{"formula": "HNiOCl", "sg": "P6_3mc", "case": "(11-20) slab, 5.0 Å film", "xc": "HSE06", "surface energy [J/m2]": 0.44}